Calculated properties

Q: What does PBE0-D3(BJ)//ωB97X-D3(BJ) give for the polar dissociation of an isolated Nb(NH₂)₃ molecule to Nb(NH₂)₂⁺ and NH₂⁻ by electron impact (remark: not checked against measurements)?
A: The thermodynamic energy threshold E_thr at 0 K is 9.59 eV.

Task: estimate the ωB97M-V//ωB97X-D3(BJ) result for the gas-phase dissociative electron attachment e⁻ + SiMe3Br → SiMe3 + Br⁻ (remark: not checked against measurements).
Answer: thermodynamic energy threshold E_thr at 0 K 1.12 eV

Q: What does B2GP-PLYP-D3(BJ)//ωB97X-D3(BJ) give for ion-pair production in the gas phase (e + MoF₅(SH) → SH⁺ + MoF₅⁻ + e) (remark: not checked against measurements)?
A: The thermodynamic energy threshold E_thr at 0 K is 8.51 eV.

Q: What does PBE0-D3(BJ)//ωB97X-D3(BJ) give for the gas-phase dissociative ionization e⁻ + AsCl2(SMe) → AsCl(SMe)⁺ + Cl + 2 e⁻ (remark: not checked against measurements)?
A: The thermodynamic energy threshold E_thr at 0 K is 10.80 eV.

Q: What does PBE0-D3(BJ)//ωB97X-D3(BJ) give for Cl⁻ formation from gaseous RuCl₄ by electron-induced ion-pair dissociation, leaving RuCl₃⁺ (remark: not checked against measurements; a ground state's spin is unsure)?
A: The thermodynamic energy threshold E_thr at 0 K is 8.40 eV.

Task: estimate the B2GP-PLYP-D3(BJ)//ωB97X-D3(BJ) result for the gas-phase dissociative electron attachment e⁻ + Mg(thd)2 → Mg(thd) + thd⁻ (thd: 2,2,6,6-tetramethyl-3,5-heptanedionato) (remark: not checked against measurements).
Answer: thermodynamic energy threshold E_thr at 0 K 2.76 eV

Task: estimate the PBE0-D3(BJ)//ωB97X-D3(BJ) result for the gas-phase ion-pair formation e⁻ + InEt(hmds) → InEt⁺ + hmds⁻ + e⁻ (hmds: bis(trimethylsilyl)amido) (remark: not checked against measurements).
Answer: thermodynamic energy threshold E_thr at 0 K 6.47 eV

Task: estimate the ωB97M-V//ωB97X-D3(BJ) result for the gas-phase dissociative ionization e⁻ + ZnMe(OiPr) → ZnMe + OiPr⁺ (rearranged) + 2 e⁻ (remark: not checked against measurements; unsure, as CCSD(T) disagrees).
Answer: thermodynamic energy threshold E_thr at 0 K 9.36 eV

Task: estimate the CCSD(T)//ωB97X-D3(BJ) result for I⁻ formation from gaseous CFBrI by electron-induced ion-pair dissociation, leaving CFBr⁺ (remark: not checked against measurements).
Answer: thermodynamic energy threshold E_thr at 0 K 8.14 eV

Task: estimate the CCSD(T)//ωB97X-D3(BJ) result for the gas-phase dissociative electron attachment e⁻ + BMe2(OMe) → BMe2⁻ + OCH3 (remark: not checked against measurements).
Answer: thermodynamic energy threshold E_thr at 0 K 5.74 eV

Task: estimate the CCSD(T)//ωB97X-D3(BJ) result for the gas-phase dissociative electron attachment e⁻ + PH(OH) → P(OH)⁻ + H (remark: not checked against measurements).
Answer: thermodynamic energy threshold E_thr at 0 K 2.51 eV

Q: What does PBE0-D3(BJ)//ωB97X-D3(BJ) give for e + AsH₂(OH) → H + AsH(OH)+ + 2e (dissociative ionization, gas phase) (remark: not checked against measurements)?
A: The thermodynamic energy threshold E_thr at 0 K is 11.22 eV.

Q: What does r2SCAN-D4//ωB97X-D3(BJ) give for O⁻ formation from gaseous SiOFBr by electron-induced ion-pair dissociation, leaving SiFBr⁺ (remark: not checked against measurements)?
A: The thermodynamic energy threshold E_thr at 0 K is 13.67 eV.

Q: What does CCSD(T)//ωB97X-D3(BJ) give for the gas-phase dissociative ionization e⁻ + GaH2(OMe) → GaH(OMe)⁺ + H + 2 e⁻ (remark: not checked against measurements)?
A: The thermodynamic energy threshold E_thr at 0 K is 10.46 eV.

Task: estimate the r2SCAN-D4//ωB97X-D3(BJ) result for the reaction HfF₂(OH)₂(g) + e⁻ → HfF(OH)₂⁻(g) + F(g) (remark: not checked against measurements).
Answer: thermodynamic energy threshold E_thr at 0 K 6.35 eV

Task: estimate the B2GP-PLYP-D3(BJ)//ωB97X-D3(BJ) result for the gas-phase ion-pair formation e⁻ + Zr(iPr)Cl3 → Zr(iPr)Cl2⁺ + Cl⁻ + e⁻ (remark: not checked against measurements).
Answer: thermodynamic energy threshold E_thr at 0 K 8.14 eV

Q: What does ωB97M-V//ωB97X-D3(BJ) give for the gas-phase dissociative ionization e⁻ + Ir(C5Me5)(cod) → Ir(cod) + C5Me5⁺ + 2 e⁻ (cod: 1,5-cyclooctadiene) (remark: not checked against measurements)?
A: The thermodynamic energy threshold E_thr at 0 K is 12.03 eV.

Q: What does B2GP-PLYP-D3(BJ)//ωB97X-D3(BJ) give for the gas-phase dissociative electron attachment e⁻ + P(tBu) → P⁻ + tBu (remark: not checked against measurements)?
A: The thermodynamic energy threshold E_thr at 0 K is 1.71 eV.

Q: What does PBE0-D3(BJ)//ωB97X-D3(BJ) give for the gas-phase dissociative electron attachment e⁻ + Rh(OMe)2 → Rh(OMe)⁻ + OCH3 (remark: not checked against measurements; a ground state's spin is unsure)?
A: The thermodynamic energy threshold E_thr at 0 K is 1.98 eV.

Q: What does B2GP-PLYP-D3(BJ)//ωB97X-D3(BJ) give for the gas-phase dissociative ionization e⁻ + CFClI → CFCl + I⁺ + 2 e⁻ (remark: not checked against measurements)?
A: The thermodynamic energy threshold E_thr at 0 K is 11.58 eV.

Q: What does r2SCAN-D4//ωB97X-D3(BJ) give for the gas-phase dissociative electron attachment e⁻ + MoHCl → MoH⁻ + Cl (remark: not checked against measurements; a ground state's spin is unsure)?
A: The thermodynamic energy threshold E_thr at 0 K is 3.55 eV.

Q: What does CCSD(T)//ωB97X-D3(BJ) give for the gas-phase dissociative ionization e⁻ + AlCl2(NHMe) → AlCl(NHMe) + Cl⁺ + 2 e⁻ (remark: not checked against measurements)?
A: The thermodynamic energy threshold E_thr at 0 K is 18.00 eV.

Task: estimate the CCSD(T)//ωB97X-D3(BJ) result for the gas-phase dissociative electron attachment e⁻ + SiFClBrI → SiFBrI + Cl⁻ (remark: not checked against measurements).
Answer: thermodynamic energy threshold E_thr at 0 K 1.09 eV

Task: estimate the ωB97M-V//ωB97X-D3(BJ) result for gas-phase ReO₂⁺ production via e⁻ + ReO₂(NH₂) → ReO₂⁺ + NH₂ + 2e⁻ (remark: not checked against measurements; a ground state's spin is unsure).
Answer: thermodynamic energy threshold E_thr at 0 K 14.06 eV